Calculated properties

Calculations on the reaction N-H* + Ta(OEt)5 → N-Ta(OEt)4* + EtOH (first ligand exchange) on NH₂/NH-terminated β-Si₃N₄(0001) (6.0 and 6.0 nm⁻², respectively) (slab area 1.50 nm² per cell) with transition-state theory on HSE06-D3(BJ)//r2SCAN+rVV10 (remark: r2SCAN+rVV10 missed its lab check on barriers; the products lie above the transition state) yield a base-10 log of the elementary-step rate constant, in s⁻¹, from the adsorbed initial state at 100 °C of 3.0, a base-10 log of the elementary-step rate constant, in s⁻¹, from the adsorbed initial state at 200 °C of 5.1, a base-10 log of the elementary-step rate constant, in s⁻¹, from the adsorbed initial state at 300 °C of 6.4 and a base-10 log of the elementary-step rate constant, in s⁻¹, from the adsorbed initial state at 400 °C of 7.4.
Calculations on the reaction SH* → S* + H* (decomposition of an adsorbed fragment; the group's H moves to a surface Sb atom that is three or more bonds from its site, and its S atom bonds to a surface Sb atom that is bonded to its site) at two bonded surface atoms (Ga-SH and Sb-H) on otherwise adsorbate-free GaSb(110) surface (periodic surface cell, 1.58 nm²) with transition-state theory on rev-vdW-DF2//r2SCAN+rVV10 (remark: r2SCAN+rVV10 missed its lab check on barriers) yield a log10(k/s⁻¹) at 400 °C of 0.5, a log10(k/s⁻¹) at 550 °C of 2.7 and a log10(k/s⁻¹) at 700 °C of 4.2.
Calculations on the reaction O-AlCl2* + H2O → O-AlCl(OH)* + HCl (co-reactant's ligand exchange; following O-H* + AlCl3 → O-AlCl2* + HCl; the grafted Al is bonded to one O and one OH of the surface) on a-HfO₂ surface with an areal OH density of 6.7 × 10¹⁴ cm⁻² (slab area 1.19 nm² per cell) with transition-state theory on rev-vdW-DF2//r2SCAN+rVV10 (remark: r2SCAN+rVV10 missed its lab check on barriers; a lower path may exist; one patch of a glass that a learned potential made; the barrier may be largely the molecule's release from another site; the products lie above the transition state) yield a base-10 log of the elementary-step rate constant, in s⁻¹, from the adsorbed initial state at 300 °C of 4.1 and a base-10 log of the elementary-step rate constant, in s⁻¹, from the adsorbed initial state at 400 °C of 5.5.
With transition-state theory on rev-vdW-DF2//r2SCAN+rVV10, we obtain for the reaction N-AlMeCl* + NH2 → N-AlCl(NH2)* + Me (ligand's substitution by a radical; following N-H* + AlMe2Cl → N-AlMeCl* + CH4; the grafted Al is bonded to one N and one NH2 of the surface) on AlN(10-10), with one NH2 on each top Al and one H on each top N (0.93 nm² cell) (remark: not checked against measurements) a base-10 log of the elementary-step rate constant, in s⁻¹, from the adsorbed initial state at 300 °C of 3.5 and a base-10 log of the elementary-step rate constant, in s⁻¹, from the adsorbed initial state at 400 °C of 4.5.
Calculations on the reaction O-SnBr3* + NH3 → O-SnBr2(NH2)* + HBr (co-reactant's ligand exchange; following O-H* + SnBr4 → O-SnBr3* + HBr; the grafted Sn is bonded to one O of the surface) on α-cristobalite SiO₂(101) surface with 4.9 single silanol groups/nm² (slab area 1.63 nm² per cell) with transition-state theory on RPBE//r2SCAN+rVV10 (remark: r2SCAN+rVV10 missed its lab check on barriers) yield a base-10 log of the elementary-step rate constant, in s⁻¹, from the adsorbed initial state at 400 °C of 3.9.
With transition-state theory on RPBE//r2SCAN+rVV10, we obtain for the ligand transfer O* + MoF6 → O-MoF5* + F*, which hands F to a top Mg atom (originally bonded to 5 O) on MgO (100) surface, no adsorbates (1.41 nm^2 surface supercell) (remark: not checked against measurements; a higher saddle may lie on the way; a lower path may exist; the path was followed in a higher electronic state) a log10 of the kinetic constant in s⁻¹ for the adsorbed molecule passing over the barrier at 150 °C of 0.9, a log10 of the kinetic constant in s⁻¹ for the adsorbed molecule passing over the barrier at 250 °C of 3.4 and a log10 of the kinetic constant in s⁻¹ for the adsorbed molecule passing over the barrier at 350 °C of 5.2.
With transition-state theory on r2SCAN+rVV10, we obtain for the reaction SiCl3* + H* → SiCl2* + HCl(g) (elimination from an adsorbed fragment; the group's Cl leaves with the other site's H, and its Si atom bonds to that site) at the two atoms of one dimer (Ge-SiCl3 and Ge-H) on otherwise H-covered Ge(001)-2×1 (2.56 nm² cell) (remark: not checked against measurements) a log10(k/s⁻¹) at 300 °C of -10.2, a log10(k/s⁻¹) at 400 °C of -6.6 and a log10(k/s⁻¹) at 500 °C of -3.9.
With transition-state theory on rev-vdW-DF2//r2SCAN+rVV10, we obtain for the reaction WF6 → WF5* + F* (dissociative adsorption) on bare InAs(110) (1.57 nm² cell) (remark: r2SCAN+rVV10 missed its lab check on barriers) a log10[k(300 °C)/s⁻¹], starting from the adsorbed state of 4.9 and a log10[k(400 °C)/s⁻¹], starting from the adsorbed state of 6.1.
Calculations on the reaction Si-H* + Ta(NtBu)(NEt2)3 → Si-Ta(NtBu)(NEt2)2* + HNEt2 (ligand exchange on a hydrogen-ended surface) on Si(100)-2×1 slab with the dangling bond of every dimer atom saturated by one H (slab area 1.18 nm² per cell) with transition-state theory on rev-vdW-DF2//r2SCAN+rVV10 (remark: not checked against measurements; crowded by its periodic images; the products lie above the transition state) yield a base-10 log of the elementary-step rate constant, in s⁻¹, from the adsorbed initial state at 100 °C of 3.2, a base-10 log of the elementary-step rate constant, in s⁻¹, from the adsorbed initial state at 200 °C of 5.3, a base-10 log of the elementary-step rate constant, in s⁻¹, from the adsorbed initial state at 300 °C of 6.6 and a base-10 log of the elementary-step rate constant, in s⁻¹, from the adsorbed initial state at 400 °C of 7.6.
With transition-state theory on RPBE//r2SCAN+rVV10, we obtain for the etch step *GaF2 + F2(g) → *GaF2-F + F (on 1 P), where F is shared with Ga (F2 splitting its F-F bond; once the site has reacted with 2 F2) on bare GaP(110) (1.25 nm² cell) (remark: not checked against measurements; a barrierless path may exist; a higher saddle may lie on the way; a lower path may exist; a surface atom is also pulled from its site; the molecule first splits at other atoms; the saddle covers only a later part of the step) a log10 rate constant for passage from the start of the path through the transition state (s⁻¹, T = 25 °C) of 2.7, a log10 rate constant for passage from the start of the path through the transition state (s⁻¹, T = 250 °C) of 6.9 and a log10 rate constant for passage from the start of the path through the transition state (s⁻¹, T = 600 °C) of 9.2.
Calculations on the reaction F* + H* → HF(g) (recombinative desorption) at the two atoms of one dimer (Ge-F and Ge-H) on otherwise saturated Cl/Si(001)-(2×1) surface (slab area 2.36 nm² per cell) with transition-state theory on rev-vdW-DF2//r2SCAN+rVV10 (remark: r2SCAN+rVV10 missed its lab check on barriers) yield a log10 of the barrier-crossing rate constant (k in s⁻¹) at 400 °C of 2.0, a log10 of the barrier-crossing rate constant (k in s⁻¹) at 600 °C of 4.6, a log10 of the barrier-crossing rate constant (k in s⁻¹) at 800 °C of 6.3 and a log10 of the barrier-crossing rate constant (k in s⁻¹) at 1000 °C of 7.4.
Calculations on the reaction O-H* + GaMe3 → O-GaMe2* + CH4 (first ligand exchange) on hydroxylated wz-ZnO(10-10) surface bearing 3.0 terminal and 3.0 bridging OH plus 3.0 H₂O per nm² (periodic surface cell, 1.34 nm²) with transition-state theory on HSE06-D3(BJ)//r2SCAN+rVV10 (remark: r2SCAN+rVV10 missed its lab check on barriers) yield a log10[k(300 °C)/s⁻¹], starting from the adsorbed state of 7.1 and a log10[k(400 °C)/s⁻¹], starting from the adsorbed state of 8.0.